Simulation summary

1. rubidium potassium iodide (Rb4KI5) in I4/mmm, No. 139: PBEsol cell volume per atom 47.5 Å³/atom
2. Hf3Zn2In in P4/mmm, (110) surface, 8.5 Å film: HSE06 (remark: doubtful: it includes the strain energy of another functional's geometry) surface energy γ 1.63 J m⁻²